An ordered monolayer of the thiol C12H26S (R-SH → RS* + ½ H2, R = dodecyl) on (0001) face of bare ruthenium (surface density 5.29 molecules per nm², 1 in each cell) was studied in r²SCAN+rVV10 on rev-vdW-DF2 geometries (remark: this kind of calculation missed its lab check; such changes were mostly too negative), where its change in work function on coating equals -2.46 eV.
Within scalar-relativistic r²SCAN, a two-atom system of uncharged Rb and Tc in free space (unrestricted formalism, lowest electronic state obtained) (remark: the basis may hold a barely bound electron too tightly) is found to have an expectation value of S² (0.35 Å apart) of 2.00.
Within HISS, near-interface V_N in a SiO2/Si3N4 stack (3.1 Å deep in the a-Si3N4 layer measured from interface 1, bonded to 3 Si) (remark: one site in one model; the glass itself may hold the carrier; the same calculation in HSE06 missed its lab check) is found to have a transition level above valence band of amorphous Si3N4 (+3/+1) of 0.86 eV.
The reaction SiHCl3(g) → SiHCl2* + Cl* (dissociative adsorption; the two halves go to the two atoms of one dimer) at whichever two nearby dimer atoms give the lowest path (bare Si and bare Si) on adsorbate-free Si(001)-(2×1) strained biaxially by −1.5% in the surface plane (2.29 nm² surface cell) was studied in transition-state theory on rev-vdW-DF2//r²SCAN+rVV10 (remark: r2SCAN+rVV10 missed its lab check on barriers), where its log10 of the rate of crossing the barrier in s⁻¹ (from the gas at 1 Torr, per free site, 400 °C) equals 2.1, its log10 of the rate of crossing the barrier in s⁻¹ (from the gas at 1 Torr, per free site, 600 °C) equals 1.9, its log10 of the rate of crossing the barrier in s⁻¹ (from the gas at 1 Torr, per free site, 800 °C) equals 1.9, its log10 of the rate of crossing the barrier in s⁻¹ (from the gas at 1 Torr, per free site, 1000 °C) equals 1.8, its log10 of the rate constant of crossing the barrier in s⁻¹ (from the adsorbed state, 400 °C) equals 10.5 and its log10 of the rate constant of crossing the barrier in s⁻¹ (from the adsorbed state, 600 °C) equals 10.8.
Within B2GP-PLYP-D3(BJ)//ωB97X-D3(BJ), the gas-phase dissociative electron attachment e⁻ + hfac → CF3C(O)CHCO + CF3⁻ (parent molecule: the neutral radical of the hexafluoroacetylacetonato ligand) (remark: not checked against measurements) is found to have a thermochemical threshold energy at 0 K of -0.93 eV.
A Zn atom (bonded to 4 O at 1.93 to 2.05 Å) in amorphous oxide of In and Zn in the atomic ratio 1:3 (pristine, quenched model 2) was studied in r²SCAN with semicore states (remark: such values missed their lab check; a learned potential made the glass), where its quadrupole coupling C_Q of ⁶⁷Zn equals 19.1 MHz.
Within r²SCAN, a suspended 1.22 nm diameter [111]-oriented nanowire of iridium [Fm-3m] (55 atoms per unit cell) (remark: not checked against measurements) is found to have an excess energy over the bulk crystal (0 K) of 0.944 eV/atom and an excess energy per nominal surface area (0 K) of 3.24 J/m².
an adlayer of C6H6 on Si-terminated tetragonal MoSi2(112) (1.24 nm² cell) was studied in rev-vdW-DF2 (remark: not checked against measurements; the surface itself rearranges; at best metastable in rev-vdW-DF2; a forced packing, past saturation; lies above a mixture of thinner and denser layers in rev-vdW-DF2), where its mean adsorption energy per adsorbate (negative if bound) (2.4 per nm²) equals 0.83 eV.
Within PBEsol on r²SCAN+rVV10 geometries, paired Al_Hf and V_O at the 180° DW on (110) in o-Hf0.5Zr0.5O2 (Pca2_1) (with the tetragonal pattern reversed and the polar layers in register, cations ordered in planes that alternate along c, charge +1, defect at (0, 0, 0) and (0.25, -0.25, -0.25) of the non-polar parent's cell, 3-fold O site, one defect per 74 Å² of wall, wall moving with oxygen crossing the cation plane) (remark: not checked against measurements; depends on the cell's width) is found to have a barrier for the same area of wall without the defect of 0.256 eV.
Within r²SCAN, iron on the silicon site (Fe_Si) in ordered Ge0.25Si0.75 [P-4m2] (chemically ordered alloy, 2g lattice site, coordination shell of 2 Si and 2 Ge with mean radius 2.38 Å) (remark: may be far off, from a poor partition) is found to have a Bader charge of the Fe atom (defect charge 0) of 0.32 e.
the gas-phase dissociative electron attachment e⁻ + MoOCl(OMe) → MoOCl + OCH3⁻ was studied in CCSD(T)//ωB97X-D3(BJ) (remark: not checked against measurements; some of this molecule's thresholds have a large triples correction), where its thermochemical threshold energy at 0 K equals 2.60 eV.
the second transition state in the aqueous cleavage of the Si-O bond of Si(OH)3-OSi(OH)3 (a cluster model of SiO2) by F⁻ (1 further explicit water, etchant at 1 mol/L, associative path; at this point: Si-O breaks) was studied in B3LYP-D4/C-PCM, where its Si-O distance (bond to the leaving group) equals 2.333 Å and its magnitude of the imaginary frequency equals 133 cm-1.
a pseudomorphic Ta overlayer on Rh(110) was studied in PBEsol (remark: the same calculation in r2SCAN+rVV10 missed its lab check on wetting), where its energy per atom to add monolayer 1 from the unstrained bulk metal (negative if it wets) equals -0.52 eV, its energy per atom to add monolayer 2 from the unstrained bulk metal equals 0.30 eV, its energy per atom to add monolayer 3 from the unstrained bulk metal equals 0.22 eV, its change in surface energy from the first monolayer, against the bulk metal equals -0.82 J/m², its binding energy per atom of the first monolayer against free atoms (positive if bound) equals 9.45 eV and its energy per atom to bury the first monolayer under the substrate's top layer equals -0.96 eV.
An O atom (bonded to 3 Ga at 1.85 to 1.93 Å) in amorphous InGaZnO4 with a low mass density of 5.53 g cm⁻³ (pristine, quenched model 3) was studied in r²SCAN with semicore states (remark: such values missed their lab check; a learned potential made the glass), where its quadrupole coupling C_Q of ¹⁷O equals 6.00 MHz.
Within ωB97X-D3(BJ), an intermediate in the gas-phase formation of Al(C2H5)(CH3)2 and Al(C2H5)2Cl from Al(CH3)2Cl and Al(C2H5)3 via ligand exchange (in the singlet state, with the new bonds and those yet to be cleaved) is found to have a Al-Cl distance (bond that the reaction breaks) of 2.29 Å, a Al-Cl Mayer bond order (bond that the reaction breaks) of 0.63, a Al-C distance (bond that the reaction breaks) of 2.13 Å, a Al-C Mayer bond order (bond that the reaction breaks) of 0.58, a Al-C distance (bond that the reaction forms) of 2.15 Å and a Al-C Mayer bond order (bond that the reaction forms) of 0.56.
A Zn atom (bonded to 4 O; 3.95 Å from the defect) at interstitial H (charge -1; as a hydroxyl; nearest metals Ga at 2.4 Å, Zn at 2.6 Å, In at 2.7 Å, In at 2.7 Å and Zn at 3.0 Å) in a-In–Ga–Zn–O with cation ratio In:Ga:Zn = 1:3:6 was studied in r²SCAN (remark: such values missed their lab check; a learned potential made the glass; metals trap two of the electrons, and in HSE06 such forms are almost never as stable as charge +1), where its quadrupole coupling C_Q of ⁶⁷Zn equals 15.0 MHz and its field-gradient asymmetry η equals 0.83.
Within PBEsol (partly with r²SCAN force constants) + T-matrix, a hydrogen interstitial defect (H_i) in cubic gallium arsenide (q = -1) (remark: not checked against measurements; the defect's scattering is probably a little low; a weak resonance can come from the cell's size; from a small supercell, whose images affect the defect strongly) is found to have a resonant phonon-scattering frequency of 1.4 THz.
the gas-phase silylation WF6 + Si2H6 → W(SiH3)F5 + SiH3F was studied in ωB97X-D3(BJ), where its reaction entropy at 298 K and 1 bar equals 31.7 J/(mol K) and its zero-point contribution to the reaction enthalpy equals 2.3 kJ/mol.
the aqueous cleavage of the Si-O bond of Si(C2H5)(OH)2-OSiH3 (a cluster model of a low-k film or a silane's monolayer) by HF (3 further explicit waters, etchant at 1 mol/L, associative path) was studied in r²SCAN-D4/SMD//B3LYP-D4 (remark: this method missed its lab check; the change with temperature is unreliable), where its log10 of the Eyring rate per bond in s⁻¹ (80 °C, 1 mol/L of etchant) equals 2.1.
the gas-phase dissociation SnH3(NiPr2)⁻ → SnH2(NiPr2)⁻ + H was studied in ωB97M-V//ωB97X-D3(BJ) (remark: not checked against measurements; the ion is at best metastable), where its dissociation energy at 0 K equals 0.85 eV.
Within ωB97M-V//ωB97X-D3(BJ), the gas-phase dissociative ionization e⁻ + RhCp(CO)(NCMe) → RhCp(NCMe)⁺ + CO + 2 e⁻ (NCMe: acetonitrile) (remark: not checked against measurements; far from the other functionals) is found to have a thermochemical threshold energy at 0 K of 7.52 eV.
O-deficient, Ca-doped monoclinic Hf0.25Zr0.75O2 (P21/c), 3.12% of cation sites holding Ca and 1.56% of O sites empty for charge neutrality (stress-free, Zr24Hf7CaO63 SQS supercell, one configuration) was studied in LDA (remark: not checked against measurements), where its calculated band gap (counting any defect levels) equals 3.59 eV.
Cl-substituted anatase TiO2(101), with 7.8 O/nm² of the initially bare surface replaced by 2 Cl per O (1.16 nm² surface cell) was studied in HSE06//r²SCAN+rVV10 (remark: a rebuilt layer, which a real surface needn't reach), where its highest occupied level of the slab (relative to vacuum) equals -8.86 eV and its lowest unoccupied level of the slab (relative to vacuum) equals -5.95 eV.
Intact adsorbed AlMe2Cl on clean CoSi2(111) with the surface stacking sequence Si/Co/Si (surface coverage 0.91 nm⁻²) was studied in r²SCAN on r²SCAN+rVV10 geometries (remark: at best metastable, as a reacted form is lower), where its work function with the adsorbate equals 5.16 eV.
An In atom (bonded to 5 O; to 6 O without the defect; 3.01 Å from the defect) at an O vacancy holding one H (charge +1; as H on metal; the missing O was bonded to 1 In and 3 Zn; nearest metals Zn at 2.0 Å, Zn at 2.1 Å, Zn at 2.4 Å, In at 2.5 Å and In at 3.0 Å) in a-In–Ga–Zn–O with cation ratio In:Ga:Zn = 3:1:1 was studied in r²SCAN (remark: such values missed their lab check, which had only other elements; a learned potential made the glass; the sign means little, as η is near 1), where its quadrupole coupling C_Q of ¹¹⁵In equals -234 MHz and its field-gradient asymmetry η equals 0.95.
Within r²SCAN-D4//ωB97X-D3(BJ), the gas-phase reaction MoO2Br2 + SiF(OH)(OSiH3)2 → MoO2(OSiF(OSiH3)2)Br + HBr (second reactant: a molecular model of a silanol beside a fluoride; surface modeled: silica) (remark: not checked against measurements) is found to have a reaction enthalpy at 298 K of 9.1 kJ/mol.
Within HSE06 on r²SCAN geometries, an In atom (bonded to 6 O; 3.98 Å from the defect) at an O vacancy holding one H (charge +1; as H on metal; the missing O was bonded to 3 In and 1 Ga; nearest metals In at 2.1 Å, Ga at 2.1 Å, In at 2.4 Å, In at 2.6 Å and In at 3.3 Å) in amorphous oxide of In and Ga in the atomic ratio 2:1 (remark: such values missed their lab check, which had only other elements; a learned potential made the glass) is found to have a quadrupole coupling C_Q of ¹¹⁵In of -84 MHz.
The reaction O-H* + SiMe3(NMe2) → O-SiMe3* + HNMe2 (SiMe3(NMe2) = (dimethylamino)trimethylsilane) on SiOCH, modeled as methylated amorphous SiO2 with 2.8 Si-CH3 and 1.4 OH per nm² (surface cell area 1.45 nm², p = 10 Pa) was studied in transition-state theory on r²SCAN+rVV10 (remark: not checked against measurements; one patch of a glass that a learned potential made; the slab may have a lower form), where its Arrhenius activation energy of desorption of the gaseous product (250 °C) equals 0.30 eV, its log10 of the prefactor of desorption of the gaseous product in s⁻¹ (250 °C) equals 15.7 and its log10 of the rate constant of desorption of the gaseous product in s⁻¹ (250 °C) equals 12.8.
Within PBEsol (partly with r²SCAN force constants) + T-matrix and Boltzmann transport, a hydrogen interstitial defect (H_i) in 4H-silicon carbide [P6_3mc] (4H, q = +1, without phonon-carrier scattering, isotropic average) (remark: the same calculation in r2SCAN missed its lab check on dopants that give free carriers; the defect's scattering is probably a little low; rough, as an atom is too loosely held to be harmonic; rough, as it relaxed to another structure than r2SCAN's; that move may be an artifact of one k-point; rough, as its distortion may be an artifact of one k-point) is found to have a lattice thermal conductivity at 300 K (1e17 defects/cm³) of 425 W/(m K), a lattice thermal conductivity at 300 K (1e18 defects/cm³) of 422 W/(m K), a lattice thermal conductivity at 300 K (1e19 defects/cm³) of 396 W/(m K), a lattice thermal conductivity at 300 K (1e20 defects/cm³) of 292 W/(m K) and a lattice thermal conductivity at 300 K (1e21 defects/cm³) of 159 W/(m K).
Within r²SCAN, chlorine on Ni sites in the NiAl(110) / Si-terminated 3C-SiC(111) coincidence interface (interfacial solute density of one atom per 1.16 nm², 10:14 surface cells in coincidence at 10.9°, SiC side strained by 1.4% and -0.6%) (remark: this method missed its lab check; an idealized interface, with no sites tried inside the SiC; includes a transfer of charge that parted faces wouldn't have) is found to have a Rice-Wang change in the work of separation per solute atom (negative if embrittling) (solute on the SiC fracture surface) of -3.20 eV and a change in the work of separation per area (solute on the SiC fracture surface) of -0.44 J/m².
Within optB88-vdW//rev-vdW-DF2, the reaction SiC* → C* + Si* on Si-terminated NiSi2(111) (remark: not checked against measurements) is found to have a reaction energy (each species adsorbed separately) of 0.10 eV.
Arsenic on the silicon site (As_Si) in beta-silicon nitride [P6_3/m] (total magnetization (μB): 0 for q = +1, 1 for q = 0) was studied in HSE06 (remark: one charge is never the lowest (negative U); such values missed their lab check), where its emission width at 0 K (hole capture at charge 0) equals 0.71 eV.